Formula & System & Method & Remark & Result \\
\hline
β-Si$_3$N$_4$(0001) (surface groups per nm²: 6.0 Si-H, 6.0 NH) & reaction Si-H* + aniline → Si-NHPh* + H2, surface cell area 1.50 nm², p = 10 Pa & transition-state theory on r2SCAN+rVV10 & not checked against measurements & log10 of the pre-exponential factor for product desorption in s⁻¹ at 250 °C 12.9; log10 of the desorption rate constant of the gaseous product in s⁻¹ at 250 °C 12.9 \\
one N atom replacing one O atom in a-InGaZnO$_4$ & n-type limit (E$_F$ at the CBM), references ½N$_2$ and ½O$_2$ & hybrid DFT (HSE06) & a learned potential made the glass; not checked against measurements, and a related check on crystals missed & σ of the defect formation energy E^f over all sampled sites for q = +1 0.42 eV; σ of the defect formation energy E^f over all sampled sites for q = -1 0.21 eV \\